When cubic manganese telluride MnTe2 in Fd-3m is calculated with PET-OMat-S (machine-learned potential), the polycrystalline shear modulus in the Voigt-Reuss-Hill approximation is 7.90 GPa, the VRH-averaged elastic modulus E is 20.33 GPa, the elastic stiffness coefficient c11 is 31.47 GPa, the elastic stiffness coefficient c12 is 7.99 GPa and the elastic stiffness coefficient c44 is 6.03 GPa. We ran EAM (force field) on cubic Pt-Au compound PtAu in Pm-3m and found that its polycrystalline shear modulus in the Voigt-Reuss-Hill approximation is 32.57 GPa, its VRH-averaged elastic modulus E is 93.22 GPa and its relative energy E_rel vs. the CuPt-type polymorph is -28.92 meV atom⁻¹. When FeCo7 in Pmm2 is calculated with MACE-MPA-0 (machine-learned potential), the polycrystalline shear modulus in the Voigt-Reuss-Hill approximation is 74.11 GPa, the VRH-averaged elastic modulus E is 195.3 GPa, the ν (Hill average) is 0.318, the polycrystalline longitudinal sound velocity is 5.614 km s⁻¹, the isotropic aggregate V_S is 2.901 km s⁻¹ and the θ_D^el is 434.3 K. When rhombohedral PbCdSeTe in R3m is calculated with rVV10, the polycrystalline shear modulus in the Voigt-Reuss-Hill approximation is 4.20 GPa, the VRH-averaged elastic modulus E is 11.86 GPa, the elastic stiffness coefficient c11 is 37.63 GPa, the elastic stiffness coefficient c12 is 20.18 GPa and the elastic stiffness coefficient c13 is 16.39 GPa.